Calculated properties

- α-Al₂O₃ (R3̄c), substitutional W impurity at the Al site, overall spin moment 2 μB when the defect charge is -1, 1 μB when it is -2: DD-r2SCAN (remark: one charge is never the lowest (negative U); a lower state was found) configuration-coordinate difference ΔQ between the q = -1 and q = -2 equilibrium geometries 5.77 amu^½ Å, maximum atomic displacement between charge states -1 and -2 0.53 angstrom
- ordered Hf₀.₅Zr₀.₅O₂ (Pc), substitutional Rh impurity at the Hf site, overall spin moment 1 μB when the defect charge is 0, 0 μB when it is -1: r2SCAN meta-GGA configuration-coordinate difference ΔQ between the q = 0 and q = -1 equilibrium geometries 1.74 amu^½ Å, maximum atomic displacement between charge states 0 and -1 0.14 angstrom
- interstitial O atom in the vicinity of the a-Al₂O₃/a-In₃GaZn₂O₈ interface, 6.2 Å into the amorphous In₃GaZn₂O₈ layer from interface #2, charge-+2 geometry bonded to 1 In + 2 O, charge--2 geometry bonded to 2 In + 1 Zn: HSE06 hybrid DFT (remark: one site in one model; not converged with the cell's size; this method missed its lab check; includes rebonding) configuration-coordinate difference ΔQ between the +2 and 0 charge states 14.1 amu^½ Å
- diamond (C), substitutional W, overall spin moment 0 μB when the defect charge is +2, 1 μB when it is +1: r2SCAN meta-GGA (remark: one charge would lose its carrier to a band) configuration-coordinate difference ΔQ between the q = +2 and q = +1 equilibrium geometries 7.15 amu^½ Å, maximum atomic displacement between charge states +2 and +1 0.50 angstrom
- AlN, defect pair of a substitutional Sc impurity at the Al site and the H interstitial, overall spin moment 1 μB when the defect charge is 0, 0 μB when it is -1: DD-r2SCAN (remark: one charge is never the lowest (negative U)) configuration-coordinate difference ΔQ between the q = 0 and q = -1 equilibrium geometries 1.47 amu^½ Å, maximum atomic displacement between charge states 0 and -1 0.27 angstrom
- β-Si₃N₄, defect pair of a substitutional P impurity at the Si site and a substitutional P impurity at the Si site, overall spin moment 1 μB when the defect charge is +1, 0 μB when it is 0, metastable arrangement when it is +1: r2SCAN meta-GGA (remark: it has rearranged away from the named sites; one charge is never the lowest (negative U)) configuration-coordinate difference ΔQ between the q = +1 and q = 0 equilibrium geometries 2.15 amu^½ Å, maximum atomic displacement between charge states +1 and 0 0.35 angstrom
- Si, defect pair of substitutional N and substitutional Se, overall spin moment 0 μB when the defect charge is +1, 1 μB when it is 0: DD-r2SCAN (remark: depends on the cell's size) configuration-coordinate difference ΔQ between the q = +1 and q = 0 equilibrium geometries 0.54 amu^½ Å, maximum atomic displacement between charge states +1 and 0 0.03 angstrom
- monoclinic HfO₂ (P2₁/c), defect pair of a substitutional Ba impurity at the Hf site and a substitutional Ta impurity at the Hf site, overall spin moment 1 μB when the defect charge is -2, 2 μB when it is -3: DD-r2SCAN (remark: the spin is unsure; the pair isn't bound at some charges) configuration-coordinate difference ΔQ between the q = -2 and q = -3 equilibrium geometries 1.80 amu^½ Å, maximum atomic displacement between charge states -2 and -3 0.09 angstrom
- ZnO, defect pair of an O vacancy defect and a Zn vacancy defect, overall spin moment 1 μB when the defect charge is +1, 0 μB when it is 0: HSE06 hybrid DFT configuration-coordinate difference ΔQ between the q = +1 and q = 0 equilibrium geometries 2.63 amu^½ Å, maximum atomic displacement between charge states +1 and 0 0.16 angstrom
- GaAs, substitutional Mo impurity at the Ga site, overall spin moment 1 μB when the defect charge is 0, 0 μB when it is -1: r2SCAN meta-GGA (remark: the spin is unsure; one charge would lose its carrier to a band) configuration-coordinate difference ΔQ between the q = 0 and q = -1 equilibrium geometries 1.01 amu^½ Å, maximum atomic displacement between charge states 0 and -1 0.04 angstrom
- 4H-SiC, defect pair of a substitutional vanadium impurity at the Si site and the H interstitial, k configuration on the Si sublattice, M(q = +1) = 1 μ_B, M(q = 0) = 2 μ_B: r2SCAN meta-GGA configuration-coordinate difference ΔQ between the q = +1 and q = 0 equilibrium geometries 1.91 amu^½ Å, maximum atomic displacement between charge states +1 and 0 0.29 angstrom
- monoclinic ZrO₂ (P2₁/c), substitutional Mn impurity at the Zr site, overall spin moment 4 μB when the defect charge is +1, 3 μB when it is 0: DD-r2SCAN (remark: the spin is unsure) configuration-coordinate difference ΔQ between the q = +1 and q = 0 equilibrium geometries 2.75 amu^½ Å, maximum atomic displacement between charge states +1 and 0 0.19 angstrom
- wurtzite GaN (P63mc), interstitial H next to interstitial N, net spin 1 μB at charge +1 and 0 μB at charge 0: HSE06 hybrid DFT configuration-coordinate difference ΔQ between the q = +1 and q = 0 equilibrium geometries 2.25 amu^½ Å, maximum atomic displacement between charge states +1 and 0 0.29 angstrom
- MgO, Mg vacancy defect, overall spin moment 1 μB when the defect charge is -1, 0 μB when it is -2: HSE06 hybrid DFT configuration-coordinate difference ΔQ between the q = -1 and q = -2 equilibrium geometries 1.47 amu^½ Å, maximum atomic displacement between charge states -1 and -2 0.14 angstrom